## Ni6ZnGa8 (R-3, rhombohedral)
DFT-r2SCAN results
remark: +1.26 eV on another face
r2SCAN adsorption energy of H relative to that of CO: 1.05 eV